Computed values

| formula | space group | case | method | result |
|---|---|---|---|---|
| AlTiPt6 | P4/mmm | - | SevenNet-0 (machine-learned potential) | lowest optical phonon at the zone centre (negative if imaginary) 48.97 cm⁻¹ |
| Sn2S3Se | Ima2 | -1% biaxial strain in the (001) plane | DFT-r2SCAN | lowest optical phonon at the zone centre (negative if imaginary) 59.65 cm⁻¹; mean lattice thermal conductivity at 300 K 5.537 W/(m K); mean lattice thermal conductivity at 300 K with a single isotope of each element 5.620 W/(m K) |
| Yb2BiTe | R-3m | - | WC | density of states within about 0.2 eV of the Fermi level 3.108 states/eV per atom; mean Fermi velocity 0.848 10⁵ m/s |
| VFeCoGa | F-43m | -1.6% biaxial strain in the (001) plane | DFT-r2SCAN | magnetic moment 0.26 μB/atom |